First-principles data

compound; system; functional; remark; result
(101) surface of α-cristobalite SiO2 with a single-silanol density of 4.9 nm⁻²; "N atom (in C12H31MoN4; bonded to 2 C and Mo; N-C 1.45 to 1.46 Å, N-Mo 1.96 Å) of the adsorbed product of the step O-H* + Mo(NtBu)2(NMe2)2 → O-Mo(NtBu)(NHtBu)(NMe2)2*, 0.61 nm⁻² coverage"; HSE06 ΔSCF on r2SCAN+rVV10 geometries; "not checked against measurements; the product may have lower forms"; core-level N 1s binding-energy shift (relative to N bonded to 2 C and Mo in gaseous Mo(NtBu)2(NMe2)2) 0.70 eV
(0001)-oriented β-Si3N4 with surface concentrations of 6.0 × 10¹⁴ NH2/cm² and 6.0 × 10¹⁴ NH/cm²; "N atom (in C7H13N2Zr; bonded to 2 C and Zr; accepting an H bond from N) of the adsorbed product of the step N-Zr(C5H5)(NMe2)2* + NH3 → N-Zr(C5H5)(NH2)(NMe2)* + HNMe2 (earlier: ZrCp(NMe2)3 binds at N-H and loses NMe2 as HNMe2), 0.67 nm⁻² coverage"; PBEsol ΔSCF on r2SCAN+rVV10 geometries; "not checked against measurements; the product may have lower forms"; XPS chemical shift of N 1s relative to nitrogen bonded to 2 C and Zr in gaseous cyclopentadienyl tris(dimethylamino)zirconium -1.19 eV